Computed values

formula; method; remark; reaction barrier measured from the adsorbed reactant [eV]
NH2N* dissociation to NHN* + H* at the (10-11) surface of ruthenium; r²SCAN+rVV10//rev-vdW-DF2; the same calculation in rev-vdW-DF2 missed its lab check; 0.74